Computed values

- V3Se2S2 (space group Cm): RPA@PBEsol (remark: doubtful: it includes the strain energy of another functional's geometry) energy of mixing from V3Se4 and V3S4 in the C2/m structure 10.65 meV/atom